Calculated properties

When a vacancy of Ge next to interstitial F in diamond-cubic Ge (space group Fd-3m) (at the measured lattice, charge -2, spin 1/2, about C1 symmetry, nucleus: Ge with 4 Ge at 2.45 to 2.46 Å, 2.46 Å from the atom with the most spin) is calculated with r2SCAN on HSE06 geometries (remark: probably depends on the cell's size; sensitive to the k-mesh; the isotropic part lacks core polarization), the isotropic ⁷³Ge hyperfine coupling a is -12.0 MHz and the axial ⁷³Ge hyperfine coupling b (A∥ = a + 2b) is -1.82 MHz.
When Ge on Si's site next to interstitial H in diamond cubic Si (space group Fd-3m) (charge 0, spin 1/2, about C3v symmetry, nucleus: Ge with 1 H at 1.71 Å and 3 Si at 2.36 Å, part of the defect and with the most spin) is calculated with HSE06 (remark: this charge is never the stable one; probably depends on the cell's size; the isotropic part lacks core polarization), the isotropic ⁷³Ge hyperfine coupling a is -36.5 MHz and the axial ⁷³Ge hyperfine coupling b (A∥ = a + 2b) is -10.5 MHz.
We ran r2SCAN on HSE06 geometries on a V_Si-V_Ge pair in zinc-blende SiGe (space group F4̄3m) (an ordered alloy, charge +1, spin 1/2, about Cs symmetry, nucleus: Ge with 4 Si at 2.38 to 2.44 Å, 5.97 Å from the atom with the most spin, mean of 2 alike) (remark: the isotropic part lacks core polarization) and found that its isotropic ⁷³Ge hyperfine coupling a is -9.78 MHz and its axial ⁷³Ge hyperfine coupling b (A∥ = a + 2b) is -1.25 MHz.
When a V_Ge-F_O pair in rutile GeO₂ (charge -2, spin 1/2, about Cs symmetry, nucleus: Ge with 6 O at 1.75 to 1.98 Å, 4.32 Å from the atom with the most spin) is calculated with PBEsol on HSE06 geometries (remark: the isotropic part lacks core polarization), the isotropic ⁷³Ge hyperfine coupling a is 2.11 MHz and the axial ⁷³Ge hyperfine coupling b (A∥ = a + 2b) is 0.00 MHz.
We ran HSE06 on a Ge_Si-C_O pair in quartz (SiO₂) (space group P3₂21) (charge -1, spin 1/2, about C1 symmetry, nucleus: Ge with 3 O at 1.78 Å and 1 C at 1.82 Å, part of the defect, 1.82 Å from the atom with the most spin) (remark: the isotropic part lacks core polarization) and found that its isotropic ⁷³Ge hyperfine coupling a is 29.4 MHz and its axial ⁷³Ge hyperfine coupling b (A∥ = a + 2b) is -1.92 MHz.